- Pd5YCaAs2 (space group P4/mmm): r2SCAN meta-GGA spectral extent of optical hyperbolicity 0.00 eV, average interband ε₂ between 800 and 2500 nm 38
- AlZn2Pd5 (space group I4/mmm): r2SCAN meta-GGA bare plasma frequency ω_pl 5.15 eV, RMS Fermi velocity 6.91 ×10⁵ m/s, ρλ 13.4 ×10⁻¹⁶ Ω m², ħω_p,min 4.84 eV, ħω_p (max) 5.74 eV, ρ_0λ along the best axis 10.5 ×10⁻¹⁶ Ω m²
- AgNi2Y3 (space group P4/mmm): r2SCAN meta-GGA interband contribution to ε_2 at 3 eV 8.0, interband contribution to ε_2 at 5 eV 9.1
- Pt2BaAs2 (space group P21/m): r2SCAN meta-GGA bare intraband plasma frequency ħω_p 4.07 eV, minimum unscreened ħω_p over polarizations 2.27 eV, lowest plasmon frequency 12.69 eV, LSPR quality factor −ε′/ε″ (λ = 633 nm) 0.21, percentage of solar radiation absorbed by an opaque slab 46 %, VLT (10 nm film) 42 %
- AgMg2Y2 (space group I4/mmm): r2SCAN meta-GGA interband contribution to ε_2 at 3 eV 5.8, interband contribution to ε_2 at 5 eV 4.2
- Au2BiSb (space group R-3m): r²SCAN+rVV10 bare intraband plasma frequency ħω_p 8.68 eV, minimum unscreened ħω_p over polarizations 8.32 eV, lowest plasmon frequency 9.51 eV, LSPR quality factor −ε′/ε″ (λ = 633 nm) 0.88, percentage of solar radiation absorbed by an opaque slab 16 %, VLT (10 nm film) 13 %
- CaTlPS4 (space group P21/m): r²SCAN+rVV10 d_NN(P–S) 2.03 angstrom, d_NN(Ca–S) 2.83 angstrom, d_NN(Tl–S) 3.20 angstrom
- Li7Cu2N3 (space group R-3m): r2SCAN meta-GGA elastic stiffness C11 123 GPa, elastic stiffness C12 28.3 GPa, elastic stiffness C13 22.8 GPa, elastic stiffness C33 292 GPa, elastic stiffness C44 26.2 GPa, elastic stiffness C14 -0.2 GPa
- MoNb3Ta (space group P-1): r2SCAN meta-GGA real part ε_1 of the complex permittivity for 633 nm light -2.6, imaginary permittivity ε″ at 633 nm 23
- Mn2TlRbBr8 (space group P-3): r²SCAN+U+rVV10 number of electrons in occupied 4p states per Rb atom 6.0, mean energy of the filled rubidium 4p states measured from the valence band edge -9.69 eV, number of electrons in occupied 6s states per Tl atom 1.2, mean energy of the filled thallium 6s states measured from the valence band edge -6.38 eV, number of electrons in occupied 6p states per Tl atom 1.4, number of electrons in occupied 3d states per Mn atom 5.2
- Rh3BaAs2 (space group C2/m): r2SCAN meta-GGA DOS(E_F) 0.58 per eV per atom
- C12H38CuN16O12 (space group P-1): r²SCAN+rVV10 shifted to the HSE06 gap refractive index n (λ → ∞) 1.68, ε_∞ 2.83, index of refraction at 589 nm 1.72, long-wavelength Δn 0.159, birefringence value (Δn) at λ = 589 nm 0.182, V_d 26
- PtSn2 (space group P21/c): r2SCAN meta-GGA bare intraband plasma frequency ħω_p 4.98 eV, minimum unscreened ħω_p over polarizations 4.04 eV, lowest plasmon frequency 14.29 eV, percentage of solar radiation absorbed by an opaque slab 38 %, VLT (10 nm film) 22 %, spectral extent of optical hyperbolicity 0.00 eV
- SmMo6S8 (space group R-3): r2SCAN meta-GGA bulk modulus 94 GPa
- Fe2CoPdN (space group P4/mmm): r2SCAN meta-GGA atomic volume 11.2 Å³/atom
- potassium ruthenate(VI) (space group Pnma): r2SCAN meta-GGA DOS effective mass m_d* of the conduction band 18 m_0, conduction band effective density of states N_c at 300 K 1.9e+21 per cm³, energy offset of the next same-spin conduction band 0.00 eV, DOS effective mass m*_DOS (holes) 20 m_0, effective density of states in the valence band at 300 K 2.2e+21 per cm³, energy offset ΔE to the next same-spin valence band 0.00 eV
- Co4VZr (space group F-43m): r2SCAN meta-GGA volume magnetization μ_0M 1.07 T, spin polarization at the Fermi level -65 %
- NbPuBa2O6 (space group C2/m): r²SCAN shifted to the HSE06 gap computed absorption onset relative to the band gap 0.10 eV, direct-transition absorption onset at α = 10 × 10⁴ cm⁻¹ 1.93 eV, α_dir(589 nm) 17 per μm, photovoltaic efficiency limit of a 0.5 μm film from direct optical transitions 25.5 %
- W2ErLiO8 (space group P2/c): r2SCAN meta-GGA electron effective mass along b 3.3 m_0, electron effective mass at 10° from the a axis 4.9 m_0, electron mass 10° off the ab-plane normal 12 m_0
- VCa2N3 (space group Cmc21): r2SCAN meta-GGA number of electrons in occupied 3d states per V atom 3.2, mean energy of the filled vanadium 3d states measured from the valence band edge -2.75 eV, number of electrons in occupied 2p states per N atom 4.4, mean energy of the filled nitrogen 2p states measured from the valence band edge -1.90 eV
- C28H34CdN6O10 (space group P-1): r²SCAN+rVV10 effective hole mass 5° away from the [101] direction 7.6 m_0, effective hole mass at 13 degrees from the direction perpendicular to the a–c plane 21 m_0
- MoSb2 (space group C2/m): r2SCAN meta-GGA mean Mo Bader volume 16.8 Å^3, mean Sb Bader volume 23.8 Å^3
- Au6BaSi2 (space group P4/mmm): r2SCAN meta-GGA partial DOS of Ba 5d states at E_F per eV and Ba atom 0.25, partial DOS of Au 5d states at E_F per eV and Au atom 0.071, partial DOS of Si 3p states at E_F per eV and Si atom 0.29
- Ti2AuC (space group R-3m): r2SCAN meta-GGA average QTAIM charge of Ti 1.59 e, average QTAIM charge of Au -1.14 e, average QTAIM charge of C -2.04 e
- NpO3F2 (space group C2/m): r²SCAN+rVV10 atomic volume 16.5 Å³/atom
- IrLa8Se4S3 (space group R-3m): r²SCAN+rVV10 bulk modulus 75 GPa
- SrIr2GeAs (space group I4mm): r2SCAN meta-GGA partial DOS of Sr 4d states at E_F per eV and Sr atom 0.39, partial DOS of Ir 5d states at E_F per eV and Ir atom 0.28, partial DOS of Ge 4s states at E_F per eV and Ge atom 0.030, partial DOS of Ge 4p states at E_F per eV and Ge atom 0.27, partial DOS of As 4s states at E_F per eV and As atom 0.033, partial DOS of As 4p states at E_F per eV and As atom 0.22
- AlRuHfSc (space group P4mm): r2SCAN meta-GGA number of electrons in occupied 3d states per Sc atom 1.8, occupied Sc 3d band center relative to the Fermi level -2.48 eV, number of electrons in occupied 5d states per Hf atom 3.0, occupied Hf 5d band center relative to the Fermi level -2.87 eV, number of electrons in occupied 4d states per Ru atom 7.4, occupied Ru 4d band center relative to the Fermi level -2.92 eV
- Cr4Ta2Si5 (space group Ibam): r2SCAN meta-GGA largest sphere-integrated spin magnetic moment 1.65 μB
- ZrPuB4 (space group P6/mmm): r2SCAN meta-GGA real part ε_1 of the complex permittivity for 633 nm light 4.2, imaginary permittivity ε″ at 633 nm 21
- C14H8MnN8 (space group C2/c): r²SCAN+rVV10 d_NN(C–H) 1.08 angstrom, d_NN(C–N) 1.17 angstrom, d_NN(Mn–N) 2.16 angstrom
- LaPS4 (space group P21/c): r²SCAN+rVV10 number of electrons in occupied 5d states per La atom 1.7, number of electrons in occupied 4f states per La atom 0.2, mean energy of the filled lanthanum 4f states measured from the valence band edge -1.17 eV, number of electrons in occupied 3p states per P atom 2.8, number of electrons in occupied 3p states per S atom 4.5, mean energy of the filled sulfur 3p states measured from the valence band edge -2.09 eV